DFT results

Q: What does transition-state theory on optB88-vdW//r2SCAN+rVV10 (no better than guessing on published processes) give for the initial uptake of MoCl5 after the inhibitor ethanol (100 Pa; a full layer wherever it stays) on clean molybdenum (110) versus OH-terminated amorphous Ta2O5 (4.7 OH/nm²) (10 Pa precursor partial pressure) (remark: r2SCAN+rVV10 missed its lab check on sticking probabilities; first steps on ideal surfaces, not a film's selectivity; one patch of a glass that a learned potential made; the limits are for a further step that takes 1 s or no time; the slab has a lower form; this approach missed its lab check on selectivity; uptake on Mo(110) is rough; uptake on Ta2O5 is rough)?
A: The lower limit of the common logarithm of the Mo(110)-to-Ta2O5 uptake-rate ratio at 250 °C is 1.2, the lower limit of the common logarithm of the Mo(110)-to-Ta2O5 uptake-rate ratio at 400 °C is 1.9, the log10(uptake rate on Mo(110) / uptake rate on Ta2O5) at 250 °C, upper limit is 16.1 and the log10(uptake rate on Mo(110) / uptake rate on Ta2O5) at 400 °C, upper limit is 16.3.